formula  space group  system  theory  remark  Voronoi spin population of the atom [electrons]
diamond cubic Si  Fd-3m  Ge on Si's site next to interstitial Fe, charge +1, spin 3/2, about Cs symmetry, nucleus: Si with 4 Si at 2.33 to 2.35 Å, 4.8 Å from the atom with the most spin  PBEsol on HSE06 geometries  -  0.025
4H-SiC  -  F–N complex (F<sub>C</sub>–N<sub>C</sub>), 4H polytype, charge +1, spin 1/2, on the hexagonal site of C and the quasi-cubic site of C, about C1 symmetry, nucleus: Si with 3 C at 1.87 to 1.99 Å, 3.11 Å from the atom with the most spin  r2SCAN on HSE06 geometries  this charge is never the stable one  0.057